- hexagonal HfNiAl (space group P-62m): r2SCAN unscreened Drude plasma energy 3.06 eV, lowest bare plasma energy over all polarisations 1.04 eV, lowest bulk plasmon energy 17.04 eV, total solar absorptance of an opaque surface 43 %, light transmittance τ<sub>v</sub> of a 10 nm layer 16 %, spectral width of the hyperbolic regime 0.38 eV
- tetragonal MoMn<sub>2</sub>GeN (space group P4/mmm): r2SCAN unscreened Drude plasma energy 4.18 eV, lowest bare plasma energy over all polarisations 4.10 eV, lowest bulk plasmon energy 19.50 eV, total solar absorptance of an opaque surface 41 %, light transmittance τ<sub>v</sub> of a 10 nm layer 21 %, spectral width of the hyperbolic regime 0.00 eV